| crystal | space group | method | remark | highest optical phonon frequency at Γ [cm^-1] |
|---|---|---|---|---|
| MgCdZn2Te4 | I-4m2, no. 119 | MACE-MPA-0 (machine-learned potential) | without LO-TO splitting | 149 |
| In4MnPd5 | P4/mmm, no. 123 | SevenNet-l3i5 (machine-learned potential) | not the ground state; without LO-TO splitting | 173 |